First-principles data

compound & system & functional & remark & log10 k_fwd (k_fwd in s⁻¹, adsorbed reactant) at 250 °C \\
\hline
amorphous SiO2 with 4.1 OH per nm² & reaction Mo(CO)6 → Mo(CO)5* + CO at a full inhibitor layer of pivalic acid (bound by tBuCOOH + OH* → C5H9O2* + H2O; 2.8 per nm²), 1.45 nm² cell, gas at 10 Pa & transition-state theory on optB88-vdW//r2SCAN+rVV10 & not checked against measurements; one patch of a glass that a learned potential made; the slab has a lower form; with estimated vibrations & -6.8 \\